Simulation summary

* monoclinic HfO2 (space group P21/c), Ru on Hf's site, net spin 0 μB at charge -2 and 1 μB at charge -3: HSE06 hybrid DFT (remark: one charge is never the lowest (negative U)) mass-weighted displacement ΔQ between the charge states (-2/-3) 13.00 amu^½ Å, largest displacement of an atom between the charge states (-2/-3) 1.20 Å
* 4H-SiC (space group P63mc), Ga on Si's site next to a vacancy of C, on the hexagonal site of Si and the quasi-cubic site of C, net spin 0 μB at charge +1 and 1 μB at charge 0: HSE06 hybrid DFT mass-weighted displacement ΔQ between the charge states (+1/0) 1.42 amu^½ Å, largest displacement of an atom between the charge states (+1/0) 0.13 Å